Task: estimate the DFT (LDA) result for LaCo₂B₂ (I4/mmm).
Answer: DOS near E_F (about ±0.2 eV) 0.422 states/eV per atom

Task: estimate the DFT-HSE06 result for TiAl (P6₃/mmc).
Answer: DOS near E_F (about ±0.2 eV) 0.699 states/eV per atom and average band velocity magnitude at E_F 4.592 10⁵ m/s

Task: estimate the DFT-HSE06 result for AgAl4 (R-3m).
Answer: DOS near E_F (about ±0.2 eV) 0.291 states/eV per atom

Q: What does DFT-PBEsol give for SrPbCu₂As₂ (P-3m1)?
A: The DOS near E_F (about ±0.2 eV) is 0.232 states/eV per atom.

Task: estimate the LDA (VWN) result for CaPd2Sn (R-3m).
Answer: DOS near E_F (about ±0.2 eV) 0.505 states/eV per atom and average band velocity magnitude at E_F 7.072 10⁵ m/s

Q: What does DFT-r2SCAN give for LaNiGe (P4/nmm)?
A: The DOS near E_F (about ±0.2 eV) is 0.746 states/eV per atom, the Drude ħω_p (rms average over x, y and z) is 2.953 eV, the intraband plasma frequency ω_p (E ∥ ab) is 3.184 eV, the Drude ħω_p (c-axis component) is 2.426 eV, the ρ × λ (directional average) is 19.62 10⁻¹⁶ Ω m² and the basal-plane ρλ is 17.23 10⁻¹⁶ Ω m².

Task: estimate the DFT-HSE06 result for TiCu3 (I4/mmm) (on the lattice of TiAl3).
Answer: DOS near E_F (about ±0.2 eV) 0.359 states/eV per atom, near-E_F spin polarization 21.94 % and maximum site-projected spin moment 0.881 μ_B

Q: What does DFT (LDA) give for Fr₂CsAgF₆ (Fm-3m)?
A: The DOS near E_F (about ±0.2 eV) is 0.894 states/eV per atom.